First-principles data

In4GaTe5 [Immm], (001) surface, 10.8 Å film
functional: r2SCAN
mean NN distance: 3.008 angstrom
distance between the top and bottom atomic planes of the slab: 8.678 angstrom
shortest nearest-neighbor distance: 2.990 angstrom

Y3ZnGa2, (110) film, about 10 Å thick, with Sn for the outermost Ga
functional: PBEsol
mean NN distance: 2.999 angstrom
separation of the outermost nuclei along the surface normal: 8.221 angstrom
separation between a replacement atom and the closest atom in the rest of the thin film: 3.023 angstrom